{"formula": "GaN", "case": "Sc substitutional on Ga adjacent to a Mn substitutional on Ga, charge +2, spin 1, about Cs symmetry, nucleus: Ga with 4 N at 1.92 to 2.04 Å, 3.21 Å from the atom with the most spin, mean of 2 alike", "xc": "HSE06", "remark": "the isotropic part lacks core polarization", "⁶⁹Ga isotropic hyperfine coupling [MHz]": 25.7, "axial hyperfine coupling constant b of ⁶⁹Ga (with A∥ = a + 2b) [MHz]": 1.76}
{"formula": "AlCl2F* → AlClF* + Cl* over the clean Al-terminated D023-ZrAl3(110) surface", "xc": "rev-vdW-DF2", "Al-Cl bond length in the transition state (breaking bond) [Å]": 2.99, "ν_imag of the transition state (magnitude, slab frozen) [cm^-1]": 84, "Bader charge on the adsorbate in the transition state (net) [e]": -1.43, "ZPE correction to E_a,fwd [eV]": -0.01}
{"formula": "β-Ga2O3", "case": "Na substitutional on Ga, Ga site with O coordination number 6 and average bond distance 2.00 Å, supercell moment 0 μB for charge 0, 1 μB for charge -1", "xc": "DD-r2SCAN", "ε(0/−) − E_v [eV]": 1.70, "E_c − ε(0/−) [eV]": 3.84}
{"formula": "clean Ru(0001)", "case": "band of the twist of CH2 bonded to C and three Ru (mixed with the wag of CH2 bonded to C and three Ru; one mode per cell) at the reacting site before the step Et* + H* → C2H6 (earlier: C2H6 dissociates at a bond to H), in-plane cell area of 1.0 nm²", "xc": "r2SCAN+rVV10", "remark": "not checked against measurements", "infrared intensity I_⊥ (per cell, field perpendicular to the surface plane) [km/mol]": 0.5}
{"formula": "reaction Cu(hfac)(vtms)* → Cu(vtms)* + hfac* on Al/Cu-terminated η2-CuAl(001) (axes b < c < a)", "case": "hfac: hexafluoroacetylacetonate, vtms: vinyltrimethylsilane, SiC5H12", "xc": "r2SCAN+rVV10//rev-vdW-DF2", "remark": "this method puts whole depositions too far uphill", "Δ_rE for separately adsorbed species [eV]": -0.29}
{"formula": "AlOs", "sg": "Pm-3m", "case": "Li substitutional on Os", "xc": "r2SCAN", "partial charge on lithium from Bader analysis [e]": 0.83, "Li magnetic moment [Bohr magnetons]": 0, "trace of the relaxation volume tensor [Å3]": 1.3, "shortest Li-Al interatomic distance [Å]": 2.65, "shortest Li-Os interatomic distance [Å]": 2.99}
{"formula": "(0001) surface of β-Si3N4 bearing 6.0 NH2 and 6.0 NH per nm², with 4.0 NH2 per nm² replaced by F", "case": "one impact of a neutral 25 eV Ar atom, incident along the normal, aimed at a point 0.1 Å from the highest Si atom, on a line that passes 0.54 Å from H 0.8 Å above the top and 0.95 Å from N at the top, slab at 0 K, at the moment of the greatest force on the projectile", "xc": "PBEsol on r2SCAN geometries", "remark": "not checked against measurements; one trajectory, not a mean", "E_pot relative to the resting slab plus the isolated projectile [eV]": 13.92}
{"formula": "gas-phase ligand exchange Ti(N(CH3)2)2Cl2 + Si2H6 → TiH(N(CH3)2)2Cl + SiH3SiH2Cl", "xc": "ωB97X-D3(BJ)", "entropy of the singlet transition state relative to the separated reactants at 298 K and 1 bar [J/(mol K)]": -175.9, "zero-point energy of the singlet transition state relative to the separated reactants [kJ mol⁻¹]": 4.9}